First-principles data

With BEEF-vdW, we obtain for CsKTeF6 (space group P312, no. 149) a volume of 25.1 Å³/atom.
Calculations on RaMgAsH (space group P3m1, no. 156) with DFT-PBEsol (remark: doubtful) yield a mean electron mass of 0.27 m_e.